## HfO₂(010) [Pbca]/cubic SrO(100) junction
r2SCAN+rVV10 with HSE06 band edges results
VBO (film − the substrate): -0.626 eV
CBO (film − the substrate): 0.608 eV

## Mg0.25Zn0.75O/ZnO on Mg0.25Zn0.75O(0001)
HSE06 + SOC results
remark: this method failed a lab check: barrier for holes
VBO (first layer − the second layer): -0.203 eV

## Im-3m Li(100) on I4/mmm Sr4As2O(001)
r2SCAN+rVV10 with HSE06 band edges results
remark: this method failed a lab check: a barrier's change between two metals on one substrate
n-type Schottky barrier: -0.117 eV
p-type Schottky barrier: 1.86 eV

## amorphous SiO₂ with an Os₃Au overlayer
r2SCAN results
remark: a learned potential made the glass
effective work function (EWF): 4.53 eV
separated-electrode WF: 4.76 eV
unrelaxed Wad: 0.248 J m-2